First-principles data

Formula, Symmetry, Case, Method, Remark, Result
Cu2GaMg, "P4/mmm, No. 123", +3.6% [100]/[001] shear strain, AM05, -, minimum optical phonon frequency ω_min at the Γ point (imaginary modes negative) 87.55 1/cm
CsLi2RbSe4Sn, "P2, No. 3", -, PET-OMAD-S+D3(BJ) (machine-learned potential), -, volume per atom 27.3 Å^3/atom
CdHfZn4, "P6/mmm, No. 191", -, HSE06 hybrid DFT, -, electronic density of states near the Fermi level (within about 0.2 eV) 0.251 states/eV per atom
cubic FeGaMn2, -, -, HSE12, doubtful; without LO-TO splitting, highest optical phonon frequency at Γ 220 1/cm
BiMoN3, "Cmcm, No. 63", -, AM05, -, volume per atom 14.2 Å^3/atom
wolframite-type scandium tantalate, -, -, DFT-LDA, -, theoretical minimum vertical band gap 4.050 eV
HfNiSi4, "R-3m, No. 166", -, r2SCAN meta-GGA, -, ρ 6.290 g/cm^3; nearest-neighbor distance averaged over all atoms 2.370 angstrom; lattice parameter a 3.687 angstrom; cell parameter along the c axis 23.52 angstrom; Hf-site bond length averaged over the 8 nearest neighbours 2.743 angstrom
WF5 (tungsten pentafluoride), "C2/c, No. 15", (001) in-plane biaxial strain of +2.4%, r2SCAN+rVV10, -, electronic density of states near the Fermi level (within about 0.4 eV) 0.543 states/eV per atom; E_strained − E_unstrained 1.713 meV/atom; half-trace of the in-plane stress tensor (compression negative) 0.799 GPa
BiCdSbSr2, "Cmc2_1, No. 36", -, DFT (PBEsol), doubtful: the gap is so narrow that the bands may be inverted, electron effective mass 0.04 m₀
Ag4TeSe5, I4/m, -, r2SCAN meta-GGA, -, elastic modulus C33 140.8 GPa; elastic modulus C44 17.47 GPa; polycrystalline Poisson's ratio ν (Hill average) 0.349; longitudinal wave velocity of the polycrystalline aggregate 3.714 km/s; vt (polycrystal) 1.788 km/s; Debye temperature from elastic constants 214.1 K
P2ScV2Zr, "I4mm, No. 107", -, HSE06 hybrid DFT, -, volume per atom 15.1 Å^3/atom
RbNaSn2Cl6, R3, -, B3PW91, -, theoretical band gap 4.45 eV
Be2Cd2STe3, P-4m2, -, DFT (PBEsol), -, Debye temperature from elastic constants 224.3 K
InLiS, "Cmcm, No. 63", -, HSE06 hybrid DFT, -, theoretical band gap 0.53 eV
Hf3TaN4, Pmm2, +2.25% uniaxial strain along [100], rev-vdW-DF2, -, electronic density of states near the Fermi level (within about 0.2 eV) 0.310 states/eV per atom
MgYNO, P4/mmm, -, DFT-LDA, without LO-TO splitting, highest optical phonon frequency at Γ 531 1/cm